According to r2SCAN meta-GGA, AuAgSn4 in C2/m (remark: doubtful) has a D(E) averaged from about 0.4 eV below to about 0.4 eV above EF of 0.377 states/eV per atom and a total-energy difference E − E_Imma of -12.36 meV/atom.

According to r2SCAN meta-GGA, Nb3Mn5Co3Zn in P3m1 (+0.75% strain applied along the [0001] axis) (remark: doubtful) has a D(E) averaged from about 0.4 eV below to about 0.4 eV above EF of 0.982 states/eV per atom, a spin polarization near EF of -14.72 % and a highest spin moment of any atom of 2.440 μ_B.

At the r2SCAN+rVV10 level, YNi4B in P6/mmm shows a D(E) averaged from about 0.4 eV below to about 0.4 eV above EF of 0.563 states/eV per atom.

According to GGA-PBEsol, Sc4Hf2TlIn in P4/mmm (+0.75% (001) biaxial strain) has a D(E) averaged from about 0.4 eV below to about 0.4 eV above EF of 1.002 states/eV per atom, an E(ε) − E(0) of 0.717 meV/atom and a mean biaxial stress (tension positive) of 0.582 GPa.

At the PBEsol+SOC level, InCr4NiSe8 in F-43m (remark: doubtful) shows a D(E) averaged from about 0.4 eV below to about 0.4 eV above EF of 0.414 states/eV per atom, a highest spin moment of any atom of 2.870 μ_B and a largest absolute orbital contribution to an atom's magnetic moment of 0.058 μ_B.

At the r2SCAN meta-GGA level, HfZr3P4 in P3m1 shows a D(E) averaged from about 0.4 eV below to about 0.4 eV above EF of 0.297 states/eV per atom and a ΔE relative to the P-3m1 configuration of -1.155 meV/atom.

According to HSE06 hybrid DFT, CaCu4As2 in P4_2/mnm (lattice parameters set to CaCu4P2 values) has a D(E) averaged from about 0.4 eV below to about 0.4 eV above EF of 0.115 states/eV per atom.

According to r2SCAN meta-GGA, Ni8Sb2P in C2/m has a D(E) averaged from about 0.4 eV below to about 0.4 eV above EF of 0.582 states/eV per atom.

At the HSE06+D3(BJ) level, CaSn2Cd3O6 in P4mm shows a D(E) averaged from about 0.4 eV below to about 0.4 eV above EF of 0.052 states/eV per atom.

According to HSE06 hybrid DFT, ZrCoSi in Pnma (-3% (100) biaxial strain) has a D(E) averaged from about 0.4 eV below to about 0.4 eV above EF of 0.446 states/eV per atom, an E(ε) − E(0) of 32.05 meV/atom and a mean biaxial stress (tension positive) of -12.30 GPa.

At the AM05 level, MgMnIr2 in R-3m shows a D(E) averaged from about 0.4 eV below to about 0.4 eV above EF of 0.598 states/eV per atom and a highest spin moment of any atom of 3.113 μ_B.

According to DFT-LDA, CuRh5Al9 in R3 (at 3 GPa) has a D(E) averaged from about 0.4 eV below to about 0.4 eV above EF of 0.427 states/eV per atom.